DFT results

According to r2SCAN, the (114) surface of D022 VPt3 (space group I4/mmm) has a surface energy of 2.1 J/m².
At the r2SCAN level, the (100) surface of Sc3ThTiCN4 (space group C2/m) shows a surface energy of 0.6 J/m².
According to r2SCAN+rVV10, Ba2CaMoO6 (space group I4/m) has an electron effective mass of 0.97 electron masses.
At the r2SCAN+rVV10 level, the (100) surface of Sc4C3 (space group I-43d) shows a work function of 2.7 eV.
According to HSE06, SnICl (space group Pmmn) has a calculated least direct gap of 2.48 eV and a calculated band gap with spin-orbit coupling of 2.33 eV.
At the r2SCAN level, NaMoO3 (space group Im-3) shows a formation energy of -2.2 eV per atom.
According to r2SCAN (on a learned potential's structures, which DFT didn't relax again where its forces were small, with any size correction from that potential's own relaxations), kyanite-type Al2GeO5 (ion: O, by: vacancy, directions: 1) (remark: here with no correction for the supercell's size) has a migration barrier for O by vacancies along the easiest path of 2.02 eV.
At the r2SCAN+rVV10 level, NaSr5Ca2MnMo7O32 (space group P-4) shows a density of 4.47 g/cm³ and an energy above competing phases of 24 meV/atom.
According to r2SCAN+rVV10, Zr6Mo12O47Se (space group Cm) has a formation energy of -2.5 eV per atom.
According to r2SCAN+rVV10, RbLiBa2Th4CO3F12 (space group C2/m) has a formation energy of -3.8 eV per atom.
At the r2SCAN+rVV10 level, SnGe2Si2 (space group C2/m) shows a magnetic moment of 0.0 μB per atom.
At the r2SCAN+U level, GdCuO3 (space group R-3c) shows a density of 8.21 g/cm³ and an energy above competing phases of 85 meV/atom.
According to r2SCAN, the (100) surface of ScCo2 (space group Fd-3m) has a work function of 3.7 eV.
At the r2SCAN level, NiZn2 (space group C2/m) shows a density of 8.52 g/cm³, an energy above competing phases of 46 meV/atom, a cohesive energy of 2.71 eV/atom and a states at Fermi level of 0.43 per eV per atom.
According to r2SCAN, the (11-20) surface of LuAg3Sc2S6 (space group P31m) has a surface energy of 0.6 J/m².
According to r2SCAN, TlAsF6 (space group R-3) has a formation energy of -2.3 eV per atom.